{"formula": "RhNb₂", "sg": "Fmmm, no. 69", "xc": "DFT-PBEsol", "E_f [eV per atom]": -0.2}